According to DFT (r2SCAN), a (10-10)-oriented Ti₃IrPtIn₃ surface (P-6, #174) (terminated by TiIn over In and Ir and, on the other side, terminated by In over Pt) has a mean surface energy of 1.43 J/m² and a mean tensile surface stress averaged over directions of 1.3 N/m.
According to DFT (r2SCAN), the (001) surface of Mg6Ir (Cmcm) (ending in 2 Mg over Mg and, on the other side, ending in Mg over Mg2Ir) has a mean surface energy of 1.04 J/m² and a mean tensile surface stress averaged over directions of 1.2 N/m.
According to DFT (r2SCAN), a (101)-oriented EuIrSi₃ surface (I4mm, #107) (terminated by half a plane of Eu over Si) has a mean surface energy of 1.43 J/m² and a mean tensile surface stress averaged over directions of 1.8 N/m.
At the DFT (r2SCAN) level, the (100) surface of Hf6Rh7Al16 (Fm-3m) (ending in 4 Al over Hf and, on the other side, ending in 4 Al over Hf4Rh3) shows a mean surface energy of 2.08 J/m² and a mean tensile surface stress averaged over directions of 1.2 N/m.
According to DFT (r2SCAN), a (011)-oriented Y₄Pd₃Ge surface (Pmm2, #25) (terminated by Y over Pd, Pd, Y, Y and Ge and, on the other side, terminated by Y over Pd and Ge) has a mean surface energy of 1.47 J/m² and a mean tensile surface stress averaged over directions of 0.9 N/m.
According to DFT (r2SCAN), the (110) surface of Nb3Te (Pm-3n) (ending in Te over Nb and, on the other side, ending in Nb over Nb and Nb) has a mean surface energy of 1.64 J/m² and a mean tensile surface stress averaged over directions of 2.7 N/m.
At the DFT (r2SCAN) level, a (100)-oriented Ti₃InN surface (Pm-3m, #221) (terminated by TiIn over Ti₂N and, on the other side, terminated by Ti₂N over TiIn) shows a mean surface energy of 1.77 J/m² and a mean tensile surface stress averaged over directions of 4.0 N/m.
According to DFT (r2SCAN), a (10-11)-oriented CaLa₂C surface (P-3m1, #164) (terminated by Ca over La and, on the other side, terminated by La over C) has a mean surface energy of 0.67 J/m² and a mean tensile surface stress averaged over directions of 0.7 N/m.